Simulation summary

TaSbN2 (R-3m), (0001) surface, slab: large / RPBE / adsorption energy of HCOO by RPBE: -0.74 eV